First-principles data

polar orthorhombic (Pca21) ZrO2 with Al on 6.25% of the cation sites and W on 3.12% of the cation sites, at zero stress, one Zr29Al2WO64 SQS realization, spatially uniform switching, roles of polar and spacer layers exchanged / PBEsol (remark: not checked against measurements) / activation barrier for ferroelectric switching 21.7 meV per formula unit / energy difference between the reversed and initial states at fixed dopant positions 7.5 meV per formula unit / switched charge density along c divided by two (Ps) 42.2 μC/cm2
polar orthorhombic (Pca21) Hf0.5Zr0.5O2 with Ca on 3.12% of the cation sites and W on 3.12% of the cation sites, zero stress, one Hf15Zr15CaWO64 SQS supercell, coherent switching, oxygen moving across the cation planes, Pbcm pathway / r2SCAN+rVV10 (remark: not checked against measurements) / activation barrier for ferroelectric switching 145.9 meV per formula unit / energy difference between the reversed and initial states at fixed dopant positions 1.4 meV per formula unit / switched charge density along c divided by two (Ps) 67.8 μC/cm2
wurtzite Al0.67Sc0.33N with Si on 4.17% of the cation sites and C on 4.17% of the anion sites, stress-free, one quasi-random Al30Sc16Si2C2N46 cell, uniform polarization reversal through the layered hexagonal structure / LDA (remark: not checked against measurements) / activation barrier for ferroelectric switching 70.1 meV per formula unit / energy difference between the reversed and initial states at fixed dopant positions 15.9 meV per formula unit / switched charge density along c divided by two (Ps) 106.9 μC/cm2
calcium-doped Hf0.25Zr0.75O2 in the polar Pca2_1 phase, Ca on 3.12% of cation sites with compensating V_O on 1.56% of O sites, zero stress, one Zr24Hf7CaO63 SQS supercell, coherent switching, oxygen moving across the cation planes, Pbcm pathway / PBEsol (remark: not checked against measurements) / activation barrier for ferroelectric switching 142.4 meV per formula unit / energy difference between the reversed and initial states at fixed dopant positions 0.1 meV per formula unit / switched charge density along c divided by two (Ps) 65.4 μC/cm2